DFT-r2SCAN predicts that TaOBr3 (I4/mmm) has a bulk modulus K of 10 GPa.
DFT-r2SCAN predicts that dichromium carbide (Pbcn, no. 60) has a bulk modulus K of 140 GPa.
DFT-r2SCAN predicts that Sc2CBr (R-3m) has a bulk modulus K of 87 GPa.
r²SCAN+rVV10 predicts that cadmium diarsenide (P2₁/c, no. 14) has a bulk modulus K of 50 GPa.
DFT-r2SCAN predicts that sodium iodate (Pnma, no. 62) has a bulk modulus K of 34 GPa.
r²SCAN+U gives CoGeNb₂O₈ (C2/m, no. 12) a bulk modulus K of 198 GPa.
DFT-r2SCAN gives YCoC (P4/mmm, no. 123) a bulk modulus K of 135 GPa.
DFT-r2SCAN gives Li₂MgB₄H (R3̄m, no. 166) a bulk modulus K of 95 GPa.